DFT results

Task: estimate the TASK result for interstitial oxygen near the HfO2/Si(001) heterointerface (0.5 Å into the amorphous HfO2 from interface 1, the upper (001) face of Si against HfO2, bonded to 1 Hf + 2 Si at charge 0, bonded to 1 Hf + 1 Si at charge -2) (remark: one site in one model; one charge is only metastable; its rebonding leaves an atom further out short of a bond; the defect moves or rebonds away from this site; not converged with the cell's size; the same calculation in HSE06 missed its lab check).
Answer: transition level above valence band of Si (0/-1) 3.89 eV

Task: estimate the HISS result for interstitial hydrogen near the SiO2/Si(111) heterointerface (on the a-SiO2 side, 0.1 Å from interface 1, bonds to Si: 2 at charge +1, 1 at charge -1) (remark: one site in one model; a metastable level in HSE06; its rebonding leaves an atom further out short of a bond; the same calculation in HSE06 missed its lab check).
Answer: transition level above valence band of Si (0/-1) 0.80 eV

Task: estimate the r2SCAN result for a Si vacancy near the interface of Si2N2O on Si(001) (0.9 Å into the Si from interface 2, at a site bonded to 1 N + 1 O + 2 Si) (remark: one site in one model; one charge is only metastable; includes a wider rearrangement of the stack; the carrier is trapped on other atoms nearby; the same calculation in HSE06 missed its lab check).
Answer: transition level above valence band of Si (-1/-2) 1.07 eV

Q: What does HSE06 give for an O-vacancy–H complex near the interface of HfO2 on SiO2 on Si(001) (model 2) (located 1.0 Å into the amorphous SiO2 film from interface 1, the upper (001) silicon surface) (remark: one site in one model; this method missed its lab check)?
A: The transition level above valence band of Si (+1/0) is 0.44 eV.

Task: estimate the r2SCAN result for an O vacancy near the interface of Hf0.5Zr0.5O2/SiO2 on Si(001) (2.7 Å into the amorphous Hf0.5Zr0.5O2 from interface 2, the first interface of SiO2 with Hf0.5Zr0.5O2, at a site bonded to 1 Hf + 2 Zr) (remark: one site in one model; a metastable level in HSE06; the same calculation in HSE06 missed its lab check).
Answer: transition level above valence band of Si (+1/0) 0.60 eV

Task: estimate the r2SCAN result for S_Si close to the Si3N4–Si(001) interface (3.3 Å on the silicon side of interface no. 1) (remark: one site in one model; the same calculation in HSE06 missed its lab check).
Answer: transition level above valence band of Si (+2/+1) 0.63 eV

Task: estimate the TASK result for an O vacancy with added 2 H near the interface of Si4O5N2 on Si(001) (1.5 Å into the amorphous Si4O5N2 from interface 1) (remark: one site in one model; a metastable level in HSE06; the passivant doesn't stay bonded at the defect; its depth differs with its charge; the same calculation in HSE06 missed its lab check).
Answer: transition level above valence band of Si (+2/+1) 0.02 eV